Simulation summary

Calculations on the CeNi₄Si(010) surface in Cmmm (Ni-terminated, with 2 Ni beneath) with DFT-r2SCAN yield a workfunction of 4.95 eV.
Calculations on the LaAu(100) surface in Pnma (La-terminated, with Au beneath) with DFT-r2SCAN yield a workfunction of 2.29 eV.
Calculations on the In₈SbAs₇(111) surface in F4̄3m (terminated by a half layer of In, with SbAs₃ beneath) with r²SCAN+rVV10 yield a workfunction of 4.75 eV.
With DFT-r2SCAN, we obtain for the ZrTi₃Cu₂(100) surface in P4mm (Ti₂Cu-terminated, with ZrTiCu beneath) a workfunction of 3.62 eV.
With DFT-r2SCAN, we obtain for the CoAl₆Si₂(101̄0) surface in P6̄2m (Al-terminated, with Si beneath) a workfunction of 4.06 eV.
With r²SCAN+rVV10, we obtain for the CrNbSe₅(101) surface in P2₁/m (Se-terminated, with Se, Se and Se beneath) a workfunction of 5.25 eV.
With DFT-r2SCAN, we obtain for the tetragonal Ru₂Sn₃(001) surface (RuSn₂-terminated, with Ru beneath) a workfunction of 4.54 eV.
Calculations on the spinel Ni₃S₄(110) surface (terminated by a half layer of S, with a half layer of Ni, a half layer of S and Ni₂S₂ beneath) with DFT-r2SCAN yield a workfunction of 5.51 eV.
With DFT-r2SCAN, we obtain for the Bi₂Nb₃S₆(0001) surface in P6₃/mcm (terminated by 2 Bi, with 3 S beneath) a workfunction of 3.07 eV.
With r²SCAN+rVV10, we obtain for the Zr₂Te₃(21̄1̄3) surface in R3̄ (Zr-terminated, with 2 Te beneath) a workfunction of 4.17 eV.
With DFT-r2SCAN, we obtain for the (10-10) surface of Fe2Co3Ge in P-3m1 (ending in CoGe over FeCo) a workfunction of 4.43 eV.
Calculations on the La₂Ni₅C₃(001) surface in P4/mbm (La₂Ni-terminated, with Ni₄C₃ beneath) with DFT-r2SCAN yield a workfunction of 3.20 eV.
With DFT-r2SCAN, we obtain for the Mn₃GeC(101) surface in I4/mcm (terminated by a half layer of C, with Mn beneath) a workfunction of 4.53 eV.
Calculations on the Cu₆MgO₈(110) surface in Fm3̄m (terminated by a half layer of O, with a half layer of Cu, a half layer of O and Cu₂MgO₄ beneath) with DFT-r2SCAN yield a workfunction of 5.62 eV.
Calculations on the Hf₈C₅N₃(0001) surface in R3̄m (terminated by CN (out of CN₃), with 4 Hf beneath) with DFT-r2SCAN yield a workfunction of 5.47 eV.
With DFT-r2SCAN, we obtain for the Ti₃B₄(011) surface in Immm (Ti-terminated, with B beneath) a workfunction of 2.99 eV.